Calculated properties

Task: estimate the transition-state theory on HSE06-D3(BJ)//r2SCAN+rVV10 result for the reaction [CH3O3S]* + MoCl5 → Cl* + [CH3O3S]MoCl4 at a full inhibitor layer of methanesulfonic acid (bound by MeSO3H + OH* → CH3SO3* + H2O; 3.4 per nm²), less one molecule per cell, on a-SiO2 with an OH site density of 4.1 sites/nm² (10 Pa gas pressure, 1.45 nm² cell) (remark: not checked against measurements; a higher saddle may lie on the way; from a constrained structure, not a true saddle; one patch of a glass that a learned potential made; the slab has a lower form; with estimated vibrations).
Answer: Arrhenius activation energy of the reaction from the adsorbed state (400 °C) 1.52 eV, log10 of the rate constant of the reaction from the adsorbed state in s⁻¹ (400 °C) 1.8, log10 of the reverse rate constant in s⁻¹ (400 °C) 7.1 and log10 of the reaction probability per collision (400 °C) -9.0

Task: estimate the transition-state theory on ωB97M-V//r2SCAN+rVV10 result for the reaction O-H* + PCl3 → O-PCl2* + HCl on a-Al2O3 with an OH site density of 7.2 sites/nm² (10 Pa gas pressure, 1.11 nm² cell) (remark: r2SCAN+rVV10 missed its lab check on sticking probabilities; a lower path may exist; includes a surface proton's move; one patch of a glass that a learned potential made; other bonds change too; the slab has a lower form).
Answer: Arrhenius activation energy of the reaction from the adsorbed state (250 °C) 0.90 eV and log10 of the rate constant of the reaction from the adsorbed state in s⁻¹ (250 °C) 3.3

Q: What does transition-state theory on r2SCAN+rVV10 give for the reaction HfCp(NMe2)3 → C11H22HfN3* + H* (by C-H scission; HfCp(NMe2)3 = (cyclopentadienyl)tris(dimethylamido)hafnium) at a full inhibitor layer of 1-hexyne (bound by BuCCH → C6H9* + ½ H2; 5.4 per nm²) on bare W(110) slab (10 Pa gas pressure, 1.48 nm² cell) (remark: not checked against measurements; from a constrained structure, not a true saddle; with estimated vibrations)?
A: The Arrhenius activation energy of the reaction from the adsorbed state (250 °C) is 4.96 eV, the log10 of the prefactor of the reaction from the adsorbed state in s⁻¹ (250 °C) is 8.2, the log10 of the rate constant of the reaction from the adsorbed state in s⁻¹ (250 °C) is -39.6 and the log10 of the reaction probability per collision (250 °C) is -53.6.

Q: What does transition-state theory on HSE06-D3(BJ)//r2SCAN+rVV10 give for the reaction O-H* + MoO2Cl2 → O-MoO2Cl* + HCl at a full inhibitor layer of bis(dimethylamino)dimethylsilane (bound by SiMe2(NMe2)2 + H* → SiC4H12N* + C2H7N; 2.0 per nm²) on β-phase Si3N4(0001) covered by 6.0 OH and 6.0 NH per nm² (10 Pa gas pressure, 1.50 nm² cell) (remark: not checked against measurements; an unconfirmed saddle; the slab has a lower form; with estimated vibrations)?
A: The Arrhenius activation energy of the reaction from the adsorbed state (400 °C) is 1.67 eV, the log10 of the rate constant of the reaction from the adsorbed state in s⁻¹ (400 °C) is 0.7, the log10 of the reverse rate constant in s⁻¹ (400 °C) is 7.0 and the log10 of the reaction probability per collision (400 °C) is -12.9.

Task: estimate the transition-state theory on HSE06-D3(BJ)//r2SCAN+rVV10 result for the reaction O-H* + MoO2Cl2 → O-MoO2Cl* + HCl at a full inhibitor layer of 3-hexyne (bound by hexyne + H* → C6H11*; 2.5 per nm²) on a-HfO2 with an OH site density of 6.7 sites/nm² (10 Pa gas pressure, 1.19 nm² cell) (remark: not checked against measurements; an unconfirmed saddle; one patch of a glass that a learned potential made; with estimated vibrations).
Answer: Arrhenius activation energy of the reaction from the adsorbed state (400 °C) 0.62 eV, log10 of the rate constant of the reaction from the adsorbed state in s⁻¹ (400 °C) 7.2 and log10 of the reaction probability per collision (400 °C) -6.6

Task: estimate the transition-state theory on rev-vdW-DF2//r2SCAN+rVV10 result for the reaction Ta(NMe2)5 → C10H29N5Ta* + H* (by C-H scission; Ta(NMe2)5 = pentakis(dimethylamido)tantalum) at a full inhibitor layer of aniline (bound by aniline → C6H6N* + ½ H2; 1.9 per nm²), less one molecule per cell, on bare Ru(0001) slab (10 Pa gas pressure, 1.57 nm² cell) (remark: not checked against measurements; with estimated vibrations).
Answer: Arrhenius activation energy of the reaction from the adsorbed state (250 °C) 0.24 eV, log10 of the rate constant of the reaction from the adsorbed state in s⁻¹ (250 °C) 7.2, log10 of the reverse rate constant in s⁻¹ (250 °C) 4.9 and log10 of the reaction probability per collision (250 °C) -3.2

Q: What does transition-state theory on rev-vdW-DF2//r2SCAN+rVV10 give for the reaction [C5H4N]* + Hf(NMe2)4 → NMe2* + [C5H4N]Hf(NMe2)3* (Hf(NMe2)4 = tetrakis(dimethylamido)hafnium) at a full inhibitor layer of pyridine (bound by pyridine → C5H4N* + ½ H2; 4.5 per nm²) on clean TiN(100) surface (10 Pa gas pressure, 1.78 nm² cell) (remark: not checked against measurements; from a constrained structure, not a true saddle; with estimated vibrations)?
A: The Arrhenius activation energy of the reaction from the adsorbed state (250 °C) is 5.90 eV, the log10 of the rate constant of the reaction from the adsorbed state in s⁻¹ (250 °C) is -49.0 and the log10 of the reaction probability per collision (250 °C) is -63.7.